Formula, Space group, System, Method, Remark, Result
"AlN:B (8.33 cat%), layered hexagonal structure with the layers fixed flat", -, "clamped to the wurtzite phase's (0001) plane at -2% biaxial strain, one quasi-random Al44B4N48 cell", PBEsol, not checked against measurements, energy relative to the wz film 502.0 meV per formula unit
fully strained (unrelaxed in-plane) epitaxial Ni layer on Rh(110), -, 3 monolayers, r²SCAN+rVV10, "the slab's magnetism may be an artefact; two layers have merged into one denser, buckled layer", "electronic work function (EWF) 4.65 eV; d_min(first layer–Rh_sub) 2.47 angstrom; net Bader charge per atom of the first layer 0.10 e; absolute value of the Hirshfeld-projected spin moment per atom, top layer 0.98 μB; top-layer d-band center, εd − EF -1.91 eV"
In-Zn-O in the amorphous phase (In:Zn at. ratio 2:1), -, "O atom (bonded to 4 In; 3.19 Å from the defect) at an O vacancy holding one H (charge -1; as H on metal; the missing O was bonded to 3 In; nearest metals In at 1.5 Å, In at 2.1 Å, In at 2.4 Å, Zn at 2.4 Å and In at 3.6 Å)", r2SCAN, "not checked against measurements; a learned potential made the glass; it may ionize in a larger cell; metals trap two of the electrons, and in HSE06 such forms are almost never as stable as charge +1; includes a lasting rearrangement of the glass; without the cell's charged background, about 0.2 eV higher per unit of positive charge; with the core hole its sign may differ", "O 1s binding energy shift in the initial-state approximation, relative to the O mean in the pristine film 0.82 eV; initial-state ΔBE(O 1s) vs. the same atom without the defect 0.09 eV"
"HCl/wz-ZnO(101̄0) adsorption system (8.9 molecules nm⁻², initially bare surface)", -, "removal of one surface atom as ZnCl2(g), 1.34 nm² cell", RPBE//r²SCAN+rVV10, "not checked against measurements; a rebuilt layer, which a real surface needn't reach; an upper bound", "minimum removal energy over the sites sampled, any ligands coming from the surface 0.77 eV"
SiO₂/4H-SiC (polar faces), -, Si atom (bonded to 4 C at 1.70 to 1.90 Å; bonded to the added C; 4.0 Å into the 4H-SiC from the interface at the C face (000-1) of 4H-SiC) at interstitial C (charge -2; 5.9 Å into the 4H-SiC from the interface at the C face (000-1) of 4H-SiC) in a stack, HSE06 ΔSCF, atoms' shifts narrowly missed their lab check; one small model of the interface; includes a wider rearrangement of the stack; atoms move off their sites; the frozen core made Si's shifts 12% too large in test molecules, Si 2p binding energy shift with respect to the average in the interior of defect-free 4H-SiC -1.90 eV
a free-standing (011) film of 8 cation layers cut from polar orthorhombic (Pca21) ZrO2, -, "polar axis c, at +3% biaxial strain, bare, faces named by its polarization as cut", r²SCAN+rVV10, "not checked against measurements; the film left that phase as it relaxed, and what it became depends on the search", separation of cation layers 7 and 8 (layer 1 at the face with positive polarization charge) 1.030 angstrom
the gas-phase dissociative ionization e⁻ + Ir(NMe2) → Ir + NMe2⁺ + 2 e⁻, -, -, B2GP-PLYP-D3(BJ)//ωB97X-D3(BJ), "not checked against measurements; a ground state's spin is unsure; the ion is taken intact, though it has a lower isomer", thermodynamic energy threshold E_thr at 0 K 11.75 eV
Br-passivated Ge(001)-(2×1), -, "reaction H2(g) + Br* → H* + HBr(g) (exchange with a surface group; the two bonds swap partners) at a surface Ge atom, 2.56 nm² cell", r²SCAN+rVV10, -, "R(H-Ge) in the transition-state geometry, new bond 1.82 angstrom; R(H-Br) in the transition-state geometry, new bond 1.95 angstrom; TS bond length of the H–H bond that is cleaved 0.87 angstrom; d(Ge–Br) at the TS (bond cleaved) 2.99 angstrom; lower-bound estimate of the transition structure's imaginary frequency 571 1/cm"
GaP, F-43m, "perfect 60° dislocation, Burgers vector 1/2⟨110⟩, line along ⟨110⟩, glide plane (111), core structure: glide set, with a 5/7 ring and a single period, dipole array with cores 19 Å apart", r2SCAN, not checked against measurements, "minimum bond angle at the P core 85 degrees; θ_max at the P core 137 degrees; minimum relative change in atomic Voronoi volume at the P core, relative to bulk -7.8 %; max. ΔV/V_bulk of the atomic Voronoi cells at the P core 10.9 %"
perovskite BaTiO₃ with 1 Ti replaced by Si in a supercell of 8 formula units, -, "stress-free, space group Cm, pseudocubic axes a ≤ b ≤ c", PBEsol, the same calculation in PBEsol on the r2SCAN+rVV10 structure missed its lab check; functionals give different space groups, high-frequency dielectric constant along a 6.01; high-frequency dielectric constant along b 6.01; ε^∞_cc 5.51
gaseous RuH(CO)2, -, name: dicarbonylhydridoruthenium, CCSD(T)//ωB97X-D3(BJ), not checked against measurements, vertical IE 8.17 eV; adiabatic ionization energy 7.33 eV; adiabatic electron affinity (AEA) 1.98 eV; first VDE of the corresponding monoanion 2.38 eV
gaseous B2Br4, -, name: diboron tetrabromide, ωB97M-V//ωB97X-D3(BJ), -, B 2p character of the added electron's orbital in the geometry-optimised anion 50 %; Br 4p character of the added electron's orbital in the geometry-optimised anion 30 %; fraction of the excess-electron orbital not spanned by the occupied free-atom shells at the anion equilibrium geometry 19 %; RMS radius of the excess-electron orbital in the relaxed anion 2.0 angstrom